With LAK + Boltzmann transport with a constant mean free path, we obtain for AgCa2Si3 (Fmmm) (structure optimized with r2SCAN, axes chosen so that c > b > a) (remark: the same calculation in r2SCAN missed its lab check; the mean Hall coefficient's sign depends on the scattering that is assumed; so anisotropic that a polycrystal's value can lie far from the mean) a 295 K ordinary Hall coeff. (low field, B along a, − for electrons, + for holes) of -3.60 ×10⁻¹⁰ m³/C, a normal Hall coefficient at 295 K (low field along b, negative for n-type conduction) of -18.2 ×10⁻¹⁰ m³/C, an initial slope dρ_H/dB of the ordinary Hall resistivity at 295 K for B ∥ c (negative if electron-like) of 17.3 ×10⁻¹⁰ m³/C and an orientation-averaged normal Hall coefficient at 295 K (low field, negative for n-type conduction) of -1.48 ×10⁻¹⁰ m³/C. Calculations on Si–N bond scission by aqueous HF in the presence of H3O⁺ for the SiH3–NHSiH3 cluster model of H-rich SiN_x or polysilazane (3 extra explicit H2O, [preassociated etchant] = 1 M, associative mechanism) with DLPNO-CCSD(T)/CBS//B3LYP-D4 plus ωB97M-V/SMD solvation (remark: this method missed its lab check) yield a ΔGRC relative to isolated reactants (T = 25 °C) of 16.5 kJ mol⁻¹, a Gibbs energy of activation for TS1 measured from the separated reactants (Si-F formation and H transfer, 25 °C) of 26.5 kJ mol⁻¹, a G_rel of the intermediate (adduct, 25 °C, separated reactants as reference) of -26.6 kJ mol⁻¹, a G(TS2) − G(separated reactants) for the Si–N bond-breaking step at 25 °C of -13.5 kJ mol⁻¹ and a ΔG of the product complex vs. separated reactants (25 °C) of -54.6 kJ mol⁻¹.